Q: What does r2SCAN+U give for F₆MgNi₂ (#162)?
A: The bulk over shear modulus is 2.16, the longitudinal sound speed is 6.37 km/s, the transverse sound speed is 3.41 km/s, the mean sound speed is 3.81 km/s, the Debye temperature is 512 K and the minimum lattice thermal conductivity is 1.5 W/(m K).